DFT results

reaction MoCp2* + O* → Mo(Cp)* + cyclo[CH(O)CHCHCHCH]* on Mo(110) by harmonic transition-state theory on optB88-vdW//rev-vdW-DF2 (remark: the same calculation in rev-vdW-DF2 missed its lab check on barriers; only an estimate, as no saddle converged) → log10 of the forward rate constant in s⁻¹ (200 °C, per site at unit coverages) -8.6, log10 of the forward rate constant in s⁻¹ (300 °C, per site at unit coverages) -4.7, log10 of the forward rate constant in s⁻¹ (400 °C, per site at unit coverages) -2.1, log10 of the backward rate constant in s⁻¹ (300 °C, per site at unit coverages) 10.0